{"compound": "ZrW2N4", "space_group": "Pbcn", "system": "(001) surface", "method": "DFT-r2SCAN", "surface energy per unit area [J/m²]": 2.71}
{"compound": "ZnGa2SiAs4(102)", "space_group": "I-42m", "method": "DFT-r2SCAN", "surface energy per unit area [J/m²]": 0.76}
{"compound": "CdZn3Sb2Te3(011)", "space_group": "P222_1", "method": "r2SCAN+rVV10", "surface energy per unit area [J/m²]": 0.44}
{"compound": "calcium telluride CaTe2", "space_group": "Pa-3", "system": "(201) surface", "method": "r2SCAN+rVV10", "surface energy per unit area [J/m²]": 0.55}
{"compound": "YGaAl intermetallic", "space_group": "P6_3/mmc", "system": "(11-28) surface", "method": "DFT-r2SCAN", "surface energy per unit area [J/m²]": 1.31}
{"compound": "potassium strontium oxide K13Sr6O6", "space_group": "P4/mmm", "system": "(001) surface", "method": "DFT-r2SCAN", "surface energy per unit area [J/m²]": 0.07}
{"compound": "strontium zinc antimonide SrZn2Sb2", "space_group": "I4/mmm", "system": "(104) surface", "method": "r2SCAN+rVV10", "surface energy per unit area [J/m²]": 0.51}
{"compound": "Ga5Al5Sb8As2", "space_group": "P2", "system": "(12-3) surface", "method": "DFT-r2SCAN", "surface energy per unit area [J/m²]": 0.63}